Computed values

the gas-phase reaction OCHCHCO → CHCHO + CO was studied in r2SCAN-D4//PBE0-D3(BJ) (remark: not checked against measurements; a species has a lower, rearranged form), where its reaction enthalpy at 298 K equals 335.3 kJ/mol.